Compound & Symmetry & Method & Remark & Result \\
\hline
Sr$_3$CoVO$_6$ & #167 & PBE+U & - & magnetization M 0.18 μ_B/atom \\
V$_3$Fe$_2$Co$_3$ & #6 & PBEsol & doubtful & ΔH$_f$ -0.02 eV/atom \\
V$_6$PdSn & #143 & PET-OMAD-S (machine-learned potential) & - & lowest zone-centre optic mode frequency (negative when imaginary) 91.21 cm^-1 \\
Cd$_3$Be$_2$Se$_4$Te & #44 & HSE06 & - & theoretical band gap 1.57 eV \\